* Sr2TaO3N (space group Immm): a calculation of effective masses (r2SCAN on HSE06's structure, without spin-orbit coupling) mean mass of the heavier carrier in r2SCAN 0.40 mₑ
* orthorhombic Ba<sub>2</sub>TaO<sub>3</sub>N (space group Immm): a calculation of effective masses (r2SCAN on HSE06's structure, without spin-orbit coupling) mean mass of the heavier carrier in r2SCAN 0.41 mₑ